{"compound": "anatase TiO2(001), initially bare, in which S has replaced 0.8 O nm⁻²", "system": "simulation cell with a 1.28 nm² cross-section parallel to the surface", "method": "r2SCAN+rVV10", "remark": "from a provisional projection; the starting surface has a lower form", "avg. ICOHP (Ti–O back bonds, intact), before modification, surface Ti binding 1 added S [eV]": -4.46, "⟨ICOHP⟩ of intact Ti–O backbonds, after modification, surface Ti with 1 added S [eV]": -4.61}
{"compound": "rearranged configuration of a-SiO2 with free surface OH after HCl adsorption at 5.5 molecules/nm²", "system": "simulation cell with a 1.45 nm² cross-section parallel to the surface", "method": "r2SCAN+rVV10", "remark": "a rebuilt layer, which a real surface needn't reach; from a provisional projection; one patch of a glass that a learned potential made", "avg. ICOHP (Si–O back bonds, intact), before modification, surface Si binding 1 added Cl [eV]": -8.80, "⟨ICOHP⟩ of intact Si–O backbonds, after modification, surface Si with 1 added Cl [eV]": -8.74}